formula; method; remark; Cahill–Pohl κ_min at 300 K [W/(m K)]; high-temperature k_min from the Cahill model [W/(m K)]; longitudinal sound velocity [km s⁻¹]; shear sound velocity [km s⁻¹]
Sn₀.₆₂Ge₀.₁₆In₀.₁₁Zn₀.₁₁O₁.₈₃₅ glass; r2SCAN+rVV10; a learned potential made the glass; 0.95; 1.1; 5.09; 2.66